With r2SCAN+SOC, we obtain for the (100) facet of ordered W0.25Mo0.75C [Pmn21, #31] (7.2 Å film) an electron work function of 4.36 eV. Calculations on the (100) facet of YZrAs [P4/nmm, #129] (8.1 Å film) with AM05 yield an electron work function of 2.83 eV. With HSE, we obtain for the (110) facet of Rb3As2 [C2/c, #15] (18.9 Å film) an electron work function of 1.87 eV. Calculations on the (010) facet of La2AlSi [Amm2, #38] (11.2 Å film) with HSE yield an electron work function of 3.13 eV. With HSE, we obtain for the (101) facet of Au3AgCu2 [P4/mmm, #123] (10.9 Å film) an electron work function of 4.57 eV. Calculations on the (100) facet of YRh2Zn2 [P4/mbm, #127] (14.4 Å film) with r2SCAN-L yield an electron work function of 4.33 eV. With GGA-PBEsol, we obtain for the (10-10) facet of La2Rh3Ge [P63/mmc, #194] (14.6 Å film) an electron work function of 3.02 eV. With MS-PBEl, we obtain for the (101) facet of TaSn2 [I4/mcm, #140] (4.3 Å film) (remark: doubtful: the cells may differ in a second way, such as a distortion that only some of them made, so their differences needn't come from the stated change) an electron work function of 4.27 eV. With r²SCAN, we obtain for the (10-10) facet of V2ZnN [P63/mmc, #194] (9.9 Å film) an electron work function of 4.14 eV. With r²SCAN, we obtain for the (10-10) facet of Ag5Cu [P-3m1, #164] (12.3 Å film) an electron work function of 4.25 eV. With r²SCAN, we obtain for the (110) facet of MnFe2Ni3 [Amm2, #38] (7.4 Å film) an electron work function of 4.11 eV. With r²SCAN, we obtain for a (11-20)-oriented slab of Mg4PtPdGe2 (about 9 Å thick, with Zn for the outermost Mg) an electron work function of 4.65 eV. Calculations on the (010) facet of CuSbSe [Pnma, #62] (10.2 Å film) with r2SCAN+D3(BJ) yield an electron work function of 4.96 eV. With r2SCAN+SOC, we obtain for the (100) facet of ZrAg2 [I4/mmm, #139] (3.5 Å film) an electron work function of 4.04 eV. When Se (grey, P3121) is measured, the work function is 5.9 eV. Calculations on the (010) facet of selenium [Cmcm, #63] (7.8 Å film) with HSE (remark: doubtful) yield an electron work function of 5.17 eV. Calculations on Bi_As in a sheet of Ni5AsTe2 (1 in 4) with MS-PBEl yield an electron work function of 4.25 eV. With r²SCAN, we obtain for the (110) facet of MgLaYAl [F-43m, #216] (5.3 Å film) an electron work function of 3.16 eV. Calculations on the (101) facet of Ti4VGe3 [I4/mcm, #140] (11.1 Å film) with HSE12s yield an electron work function of 3.81 eV. With HSE, we obtain for a (10-10)-oriented slab of PrCd2 (about 9 Å thick, with Pb for the outermost Cd) an electron work function of 4.03 eV. With GGA-PBEsol, we obtain for the (100) facet of ZrNb2C2 [Immm, #71] (6.4 Å film) an electron work function of 3.43 eV. With PBEsol+U, we obtain for the (110) facet of half-Heusler HoNiBi (4.5 Å film) an electron work function of 3.31 eV. With GGA-PBEsol, we obtain for the (110) surface of MnFe2CoNi2 [P4mm] (5.2 Å film) an electron work function of 4.79 eV. With r²SCAN, we obtain for the (010) surface of Pd5Te [C2/m] (4.0 Å film) an electron work function of 4.59 eV. Calculations on a (010)-oriented slab of ScHfAu4 (about 9 Å thick ({100} on the underlying tetragonal axes)) with r²SCAN yield an electron work function of 4.09 eV. With GGA-PBEsol, we obtain for the (110) facet of B2 RhZn (6.3 Å film) an electron work function of 4.97 eV. Calculations on the (010) facet of Ti2NbSn [Cmcm, #63] (9.6 Å film) with vdW-DF3-opt2 yield an electron work function of 4.65 eV. With HSE, we obtain for the (100) facet of TiVGe [P4/nmm, #129] (10.6 Å film) an electron work function of 4.09 eV. With r²SCAN, we obtain for Nb substituting for Hf in a sheet of HfZrS2Te2 (1 in 6) an electron work function of 5.05 eV. With optB88-vdW, we obtain for the (100) facet of Fe3Ir [Pmmn, #59] (4.0 Å film) an electron work function of 4.99 eV. Calculations on the (110) facet of Hf5In3 [P4/mmm, #123] (8.7 Å film) with r2SCAN+D3(BJ) yield an electron work function of 3.98 eV. With GGA-PBEsol, we obtain for the (100) facet of MgMnSi [P4/nmm, #129] (9.5 Å film) an electron work function of 4.33 eV. Calculations on the (100) facet of ordered Ta0.5Nb2.5W [I4/mmm, #139] (9.1 Å film) with HISS yield an electron work function of 4.76 eV.